First-principles data

Crystal  Symmetry  Functional  Result
monoclinic La4IrPTe2  P2/m, monoclinic  r²SCAN+rVV10  average net Bader charge per La atom 1.58 e; average net Bader charge per Ir atom -1.95 e; average net Bader charge per P atom -1.79 e; average net Bader charge per Te atom -1.28 e
tetragonal Hf4ZrC5  I4/m, tetragonal  r2SCAN  incompressibility 243 GPa
orthorhombic TlPdPaSe3  Cmcm, orthorhombic  r²SCAN+rVV10  calculated lowest direct bandgap 0.78 eV; calculated band gap with SOC 0.46 eV
orthorhombic AgGa4Se7  Pmn2_1, orthorhombic  r²SCAN+rVV10  barycentre of the filled part of the Se 4p band referenced to the Fermi energy -2.68 eV
hexagonal Mg6IrIn2  P-62m, hexagonal  r2SCAN  CIE 1976 lightness 86; redness (a*) 2; CIE b* 2; C* (CIELAB color) 3
monoclinic Sr2Au2Zn  C2/m, monoclinic  r2SCAN  unscreened plasma frequency 3.18 eV; Fermi velocity vF (rms) 4.76 ×10⁵ m/s; resistivity–mean free path product (ρλ) 24.7 ×10⁻¹⁶ Ω m²; ħω_p,min 2.67 eV; largest intraband plasma frequency 3.72 eV; ρ × λ (best axis) 18.5 ×10⁻¹⁶ Ω m²
monoclinic PaAsS4  C2, monoclinic  r²SCAN+rVV10  density-of-states mass md* for holes 2.1 m_0; effective density of states at the valence band edge at 300 K 7.7e+19 cm^-3; VB1–VB2 splitting 0.72 eV
orthorhombic CsGdCdTe3  Cmcm, orthorhombic  r²SCAN+rVV10  modulus of the gadolinium nuclear quadrupole coupling e²Qq/h 209 MHz; highest nuclear quadrupole resonance frequency of gadolinium 105 MHz; Cd-site Vzz -5.19 ×10²¹ V/m²; ηQ(Cd) 0.35
orthorhombic C11H16O3  C222_1, orthorhombic  r²SCAN+rVV10  calculated energy band gap 6.5 eV
orthorhombic LiSn2Br6  Pnnm, orthorhombic  r²SCAN+rVV10  interband contribution to ε2 at 3 eV 1.7; interband contribution to ε2 at 5 eV 4.2
monoclinic NiPt3  C2/m, monoclinic  HSE06  calculated energy band gap 0.0 eV
orthorhombic Ba2SrTe3  Immm, orthorhombic  HSE06  calculated lowest direct bandgap 2.75 eV; calculated band gap with SOC 2.03 eV; calculated spin-orbit-corrected direct band-gap energy 2.57 eV
tetragonal Sr8Bi5S  I-4, tetragonal  r²SCAN+rVV10  formation energy from the elements -1.3 eV/atom
rhombohedral La2MnPt6B  R-3m, rhombohedral  r2SCAN  volume per atom 19 Å^3/atom
tetragonal HfTi2Ru3  P4/mmm, tetragonal  r2SCAN  unscreened plasma frequency 4.39 eV; Fermi velocity vF (rms) 7.23 ×10⁵ m/s; resistivity–mean free path product (ρλ) 18.8 ×10⁻¹⁶ Ω m²; ħω_p,min 4.36 eV; largest intraband plasma frequency 4.44 eV; ρ × λ (best axis) 17.9 ×10⁻¹⁶ Ω m²
tetragonal Y2TiTaSi2  P-4m2, tetragonal  r2SCAN  Si 3p orbital occupancy per atom 3.2; barycentre of the filled part of the Si 3p band referenced to the Fermi energy -2.45 eV
triclinic C12H12CoN2O6V2  P-1, triclinic  r²SCAN+rVV10  net magnetization 0.0 μ_B/atom
La5Ir2Ge5  C2/m  r2SCAN  interband contribution to ε2 at 3 eV 14; interband contribution to ε2 at 5 eV 8.6
triclinic C14H28Li4O20  P-1, triclinic  r²SCAN+rVV10  average net Bader charge per Li atom 0.90 e; average net Bader charge per H atom 0.56 e; average net Bader charge per C atom 0.48 e; average net Bader charge per O atom -1.30 e
monoclinic LiB2N2H11  P2_1/c, monoclinic  r²SCAN+rVV10  effective electron mass at 12° to the a* axis 1.1 m_0; electron effective mass along the b axis 1.2 m_0; electron effective mass along a direction 12° from [001] 2.3 m_0
orthorhombic K2PdP2  Cmcm, orthorhombic  r²SCAN+rVV10  hole effective mass along c 0.26 m_0; hole eff. mass (b direction) 17 m_0
Zr3NiRu2  P4/mmm  r2SCAN  d ln μ/d ln V of the magnetic moment μ 2.19; K 172 GPa
tetragonal YNb2Ga2  I4/mmm, tetragonal  r2SCAN  CIE 1976 lightness 75; redness (a*) -3; CIE b* -5; C* (CIELAB color) 6
trigonal Rb2CrAgH6  P-3m1, trigonal  r2SCAN  separation of the two highest valence bands in the VBM spin channel 0.00 eV
tetragonal La2Pt3AlGe4  P-4m2, tetragonal  r2SCAN  reflectance (λ = 450 nm) 47 %; reflectance (λ = 550 nm) 46 %; reflectance (λ = 633 nm) 45 %; reflectance (λ = 650 nm) 46 %
orthorhombic Sr3Fe2O5  Immm, orthorhombic  r²SCAN+U  electron effective mass along [100] 0.24 m_0; electron effective mass along the b axis 0.75 m_0
tetragonal LaPt3B  P4mm, tetragonal  r2SCAN  interband contribution to ε2 at 0.5 eV 5.3; interband contribution to ε2 at 0.75 eV 15; interband contribution to ε2 at 1 eV 29; interband contribution to ε2 at 1.25 eV 38; interband contribution to ε2 at 1.5 eV 34; interband contribution to ε2 at 2 eV 35
Rb3Li2HgF8  P-3m1  HSE06  calculated energy band gap 0.0 eV
SrIn2CrBr6  P-1  r²SCAN+U+rVV10  electron effective mass at 5° from [110] 2.1 m_0; electron effective mass at 8° from [1−10] 3.2 m_0
orthorhombic Y2BiF11  Ibam, orthorhombic  r2SCAN  theoretical density 4.56 g/cm^3
tetragonal LaIrPdSb2  P4/nmm, tetragonal  r2SCAN  unscreened plasma frequency 4.32 eV; Fermi velocity vF (rms) 6.36 ×10⁵ m/s; resistivity–mean free path product (ρλ) 17.5 ×10⁻¹⁶ Ω m²; ħω_p,min 2.86 eV; largest intraband plasma frequency 4.88 eV; ρ × λ (best axis) 13.8 ×10⁻¹⁶ Ω m²
cubic MoZn6  Fm-3m, cubic  r2SCAN  real dielectric function ε1(633 nm) 13; imaginary part of the dielectric function at 633 nm 14